First-principles data

With CCSD(T)//ωB97X-D3(BJ), we obtain for Br-atom loss on electron ionization of gaseous SiHBr3 (products: SiHBr2⁺ + Br + 2 e⁻) (remark: not checked against measurements) a thermochemical threshold energy at 0 K of 11.47 eV.

Calculations on the gas-phase ion-pair formation e⁻ + CrOF2 → CrF2⁺ + O⁻ + e⁻ with CCSD(T)//ωB97X-D3(BJ) (remark: not checked against measurements; some of this molecule's thresholds have a large triples correction) yield a thermochemical threshold energy at 0 K of 13.59 eV.

With r2SCAN-D4//ωB97X-D3(BJ), we obtain for the gas-phase dissociative ionization e⁻ + IrI(CO)2 → Ir(CO)2 + I⁺ + 2 e⁻ (remark: not checked against measurements; includes a large, rough spin-orbit shift) a thermochemical threshold energy at 0 K of 13.42 eV.

Calculations on the gas-phase ion-pair formation e⁻ + ScI2(OH) → ScI(OH)⁺ + I⁻ + e⁻ with ωB97M-V//ωB97X-D3(BJ) (remark: not checked against measurements) yield a thermochemical threshold energy at 0 K of 7.25 eV.

With B2GP-PLYP-D3(BJ)//ωB97X-D3(BJ), we obtain for O-atom loss on electron ionization of gaseous IrOI2 (products: IrI2⁺ + O + 2 e⁻) (remark: not checked against measurements; a ground state's spin is unsure) a thermochemical threshold energy at 0 K of 13.57 eV.

Calculations on the gas-phase dissociative ionization e⁻ + TaCl4(NMe2) → TaCl4 + NMe2⁺ + 2 e⁻ with B2GP-PLYP-D3(BJ)//ωB97X-D3(BJ) (remark: not checked against measurements; a ground state's spin is unsure; the ion is taken intact, though it has a lower isomer) yield a thermochemical threshold energy at 0 K of 12.27 eV.

With ωB97M-V//ωB97X-D3(BJ), we obtain for the gas-phase DEA reaction SnCl3(OCH2CF3) + e⁻ → SnCl2(OCH2CF3)⁻ + Cl (remark: not checked against measurements) a thermochemical threshold energy at 0 K of -0.64 eV.

With r2SCAN-D4//ωB97X-D3(BJ), we obtain for the gas-phase dissociative electron attachment e⁻ + furan → C4H3O⁻ (SMILES [c]1ccoc1) + H (remark: not checked against measurements) a thermochemical threshold energy at 0 K of 3.48 eV.

Calculations on the gas-phase ion-pair formation e⁻ + PH2(tBu) → PH(tBu)⁺ (rearranged) + H⁻ + e⁻ with r2SCAN-D4//ωB97X-D3(BJ) (remark: not checked against measurements) yield a thermochemical threshold energy at 0 K of 9.24 eV.

With PBE0-D3(BJ)//ωB97X-D3(BJ), we obtain for GaCl⁻ formation from gaseous GaCl(AsH3) by electron-induced dipolar dissociation with loss of AsH3⁺ (remark: not checked against measurements) a thermochemical threshold energy at 0 K of 9.58 eV.

Calculations on the gas-phase dissociative ionization e⁻ + Ge(OH)(dmamp) → Ge(dmamp)⁺ + OH + 2 e⁻ (dmamp: 1-dimethylamino-2-methyl-2-propoxo) with r2SCAN-D4//ωB97X-D3(BJ) (remark: not checked against measurements) yield a thermochemical threshold energy at 0 K of 9.56 eV.

With r2SCAN-D4//ωB97X-D3(BJ), we obtain for the gas-phase dissociative ionization e⁻ + AlMe3(py) → AlMe2(py)⁺ + CH3 + 2 e⁻ (py: pyridine) (remark: not checked against measurements) a thermochemical threshold energy at 0 K of 7.89 eV.

With CCSD(T)//ωB97X-D3(BJ), we obtain for the gas-phase dissociative ionization e⁻ + nPrOH → CH2CH2OH + CH3⁺ + 2 e⁻ (parent molecule: 1-propanol) a thermochemical threshold energy at 0 K of 13.59 eV.

With r2SCAN-D4//ωB97X-D3(BJ), we obtain for the gas-phase dissociative electron attachment e⁻ + Ni(MeCp)(allyl) → Ni(MeCp)⁻ + allyl (remark: not checked against measurements; a ground state's spin is unsure) a thermochemical threshold energy at 0 K of 2.67 eV.

With r2SCAN-D4//ωB97X-D3(BJ), we obtain for the gas-phase ion-pair formation e⁻ + RuOBr → RuBr⁺ + O⁻ + e⁻ (remark: not checked against measurements; a ground state's spin is unsure) a thermochemical threshold energy at 0 K of 11.61 eV.

Calculations on the gas-phase dissociative ionization e⁻ + HNEtMe → CH3NHCHCH3 + H⁺ + 2 e⁻ (parent molecule: ethylmethylamine) with B2GP-PLYP-D3(BJ)//ωB97X-D3(BJ) (remark: this method's mean absolute error is over its lab check's limit) yield a thermochemical threshold energy at 0 K of 17.32 eV.

Calculations on the electron-induced fragmentation of gas-phase SeH into H⁺, a neutral selenium atom and 2 outgoing electrons with CCSD(T)//ωB97X-D3(BJ) (remark: not checked against measurements) yield a thermochemical threshold energy at 0 K of 16.76 eV.

Calculations on the gas-phase ion-pair formation e⁻ + Ta(NtBu)F3 → Ta(NtBu)F2⁺ + F⁻ + e⁻ with PBE0-D3(BJ)//ωB97X-D3(BJ) (remark: not checked against measurements) yield a thermochemical threshold energy at 0 K of 10.96 eV.

With ωB97M-V//ωB97X-D3(BJ), we obtain for the RhCl + F⁺ + 2e⁻ channel in the electron ionization of gas-phase RhFCl (remark: not checked against measurements) a thermochemical threshold energy at 0 K of 21.35 eV.

With PBE0-D3(BJ)//ωB97X-D3(BJ), we obtain for the gas-phase ion-pair formation e⁻ + SbEt3 → SbEt2⁻ + C2H5⁺ + e⁻ (remark: not checked against measurements) a thermochemical threshold energy at 0 K of 9.54 eV.

Calculations on the gas-phase dissociative ionization e⁻ + CCl3Br → CCl3 + Br⁺ + 2 e⁻ with r2SCAN-D4//ωB97X-D3(BJ) yield a thermochemical threshold energy at 0 K of 13.89 eV.

With PBE0-D3(BJ)//ωB97X-D3(BJ), we obtain for the gas-phase dissociative ionization e⁻ + InMe2(SH) → InMe(SH)⁺ + CH3 + 2 e⁻ (remark: not checked against measurements) a thermochemical threshold energy at 0 K of 9.11 eV.

Calculations on the gas-phase dissociative ionization e⁻ + MePO3H2 → PO(OH)2⁺ + CH3 + 2 e⁻ (parent molecule: methylphosphonic acid) with ωB97M-V//ωB97X-D3(BJ) (remark: not checked against measurements) yield a thermochemical threshold energy at 0 K of 12.02 eV.

With PBE0-D3(BJ)//ωB97X-D3(BJ), we obtain for the gas-phase dissociative ionization e⁻ + BH2(OiPr) → BH(OiPr)⁺ + H + 2 e⁻ (remark: not checked against measurements) a thermochemical threshold energy at 0 K of 10.35 eV.

With ωB97M-V//ωB97X-D3(BJ), we obtain for the gas-phase ion-pair formation e⁻ + BH2(OtBu) → BH2⁻ + OtBu⁺ (rearranged) + e⁻ (remark: not checked against measurements; a ground state's spin is unsure) a thermochemical threshold energy at 0 K of 11.62 eV.

With r2SCAN-D4//ωB97X-D3(BJ), we obtain for H-atom loss on electron ionization of gaseous MoH2 (products: MoH⁺ + H + 2 e⁻) (remark: not checked against measurements) a thermochemical threshold energy at 0 K of 10.29 eV.

With r2SCAN-D4//ωB97X-D3(BJ), we obtain for the gas-phase dissociative electron attachment e⁻ + SiH2(OEt)2 → SiH2(OEt) + OEt⁻ (remark: not checked against measurements) a thermochemical threshold energy at 0 K of 3.16 eV.

With B2GP-PLYP-D3(BJ)//ωB97X-D3(BJ), we obtain for the gas-phase dissociative ionization e⁻ + PtO(OH) → Pt(OH) + O⁺ + 2 e⁻ (remark: not checked against measurements; spin-contaminated) a thermochemical threshold energy at 0 K of 17.91 eV.

Calculations on GeCl2⁻ formation from gaseous GeCl2(NH3) by electron-induced dipolar dissociation with loss of NH3⁺ with PBE0-D3(BJ)//ωB97X-D3(BJ) (remark: not checked against measurements) yield a thermochemical threshold energy at 0 K of 9.42 eV.

Calculations on the loss of Cl⁻ from BCl2(OH) on gas-phase electron attachment to leave neutral BCl(OH) with PBE0-D3(BJ)//ωB97X-D3(BJ) (remark: not checked against measurements) yield a thermochemical threshold energy at 0 K of 1.55 eV.

With PBE0-D3(BJ)//ωB97X-D3(BJ), we obtain for the gas-phase dissociative ionization e⁻ + Ni(NMe2) → Ni⁺ + NMe2 + 2 e⁻ (remark: not checked against measurements; the double hybrid and the other functionals disagree) a thermochemical threshold energy at 0 K of 9.91 eV.

Calculations on H-atom loss on electron ionization of gaseous C6HF5 (products: C6F5⁺ + H + 2 e⁻) (parent molecule: pentafluorobenzene) with B2GP-PLYP-D3(BJ)//ωB97X-D3(BJ) (remark: this method's mean absolute error is over its lab check's limit; a ground state's spin is unsure) yield a thermochemical threshold energy at 0 K of 14.76 eV.